Computed values

According to BLYP, tetragonal Pd<sub>8</sub>Ir (001) [I4/mmm] (thickness t = 7.7 Å) (remark: doubtful: it includes the strain energy of another functional's geometry) has a surface energy σ of 1.16 J/m².
According to HSE06, Cl<sub>S</sub> (site 4 of 7) in monoclinic In<sub>8</sub>SeS<sub>7</sub> [Pm] (1 out of 14) has a calculated widest gap in the density of states around E<sub>F</sub> of 1.435 eV and a calculated occupied-unoccupied gap of 0.000 eV.
According to r²SCAN, a neutral Rh vacancy in Y2RhSi2 [C2/m] (30-atom cell, from the pure elements) has an energy of formation of 2.84 eV.
According to PBEsol, tetragonal AlAgAu<sub>2</sub> (110) [P4/mmm] (thickness t = 4.4 Å) has a surface energy σ of 1.07 J/m².
According to PET-OMAD-S (machine-learned potential), Pt<sub>Cu</sub> (site 3 of 3) in trigonal Zn<sub>3</sub>Cu<sub>2</sub>Ni [P-3m1] (1 out of 12) has a ΔE<sub>sub</sub> of -0.86 eV.
According to PBEsol, rhombohedral HgK<sub>2</sub>Rb<sub>2</sub>P<sub>2</sub> [R-3m] has a calculated widest gap in the density of states around E<sub>F</sub> of 0.825 eV and a calculated occupied-unoccupied gap of 0.825 eV.
According to r²SCAN, tetragonal Ag<sub>3</sub>SiTe<sub>4</sub> (100) [I-42m] (thickness t = 12.3 Å) has an electron affinity (EA) of 4.58 eV.
According to PBEsol, Hf4VGa3 [I4/mcm] has an elastic stiffness coefficient c<sub>33</sub> of 226.3 GPa, an elastic stiffness coefficient c<sub>44</sub> of 41.87 GPa, a Hill-averaged Poisson ratio of 0.306, a polycrystalline longitudinal sound velocity of 4.326 km s⁻¹, a speed of sound (shear waves, polycrystal) of 2.285 km s⁻¹ and a Debye temperature from elastic constants of 292.3 K.
According to PBEsol, Mg2Zn2Se3Te [Cm] has a volume per atom of 25.7 Å³ per atom.
According to r²SCAN, cubic InAgAuCa (110) [F-43m] (thickness t = 4.9 Å) has a DOS within ~0.2 eV of E<sub>F</sub> of 0.500 states/eV per atom.
According to r²SCAN, the (11-20) surface of NiPt [P3m1] (5.3 Å film) has a vacuum work function of 4.92 eV.
According to N12-SX, trigonal TiHf<sub>3</sub>S<sub>4</sub>Se<sub>4</sub> [P-3m1] has a calculated widest gap in the density of states around E<sub>F</sub> of 0.502 eV and a calculated occupied-unoccupied gap of 0.502 eV.